{"compound": "surface reaction Al(CH3CH(CH2)CH3)3Cl(ads) + RuCl(CO)3(ads) → Al(CH3CH(CH2)CH3)2Cl(ads) + Ru(CH3CH(CH2)CH3)Cl(CO)3(ads) on RuAl(110) with Al/Ru termination", "method": "rev-vdW-DF2", "remark": "a much lower path may exist", "Al-C distance in the transition state (breaking bond) [Å]": 2.44, "C-Ru distance in the transition state (forming bond) [Å]": 2.54, "magnitude of the transition state's imaginary frequency (rigid slab) [cm-1]": 312, "net Bader charge on the adsorbate in the transition state [e]": -2.17, "zero-point correction to the forward barrier [eV]": 0.10}
{"compound": "the reaction Al(CH3CH(CH2)CH3)* → Al* + CH3CH(CH2)CH3* on Al-terminated Ni2Al3(10-11)", "method": "rev-vdW-DF2", "Al-C distance in the transition state (breaking bond) [Å]": 2.48, "magnitude of the transition state's imaginary frequency (rigid slab) [cm-1]": 76, "net Bader charge on the adsorbate in the transition state [e]": -0.61, "zero-point correction to the forward barrier [eV]": -0.04}